RPBE predicts that a single molybdenum adatom at the B-type step edge, with its triangular microfacet, on zirconium (0001) (remark: the same calculation in r2SCAN+rVV10 missed its lab check on barriers; the adatom is metastable, as it's lower once it enters or rearranges the surface; it may sink or react before it hops; the program warned about an electronic state; the slab's magnetism may be an artefact) has a diffusion barrier for hops on the terrace above the step of 0.195 eV and a ledge diffusion barrier, hopping at the foot of the step of 0.223 eV.
r2SCAN+rVV10 predicts that the etch step (*N)3Si(OH) + H2O(g) + H2O(g) → (*N)2Si(OH)2 + *NH + H2O(g) (H2O breaking the Si-N back bond, with a second H2O as the proton's relay) on β-Si3N4(10-10) surface with 4.5 NH2 groups and 4.5 NH groups per nm² (simulation box with 1.32 nm² in-plane area) (remark: not checked against measurements) has a total binding energy of the two coadsorbed reactants relative to the free molecules and surface (negative if bound) of -1.31 eV, a ΔE (separated reactants → separated products) of 0.21 eV, a rxn energy (sep. reactants → sep. products, best site found) of -0.42 eV and an energy change on forming the adsorbed products from the separated reactants of -0.15 eV.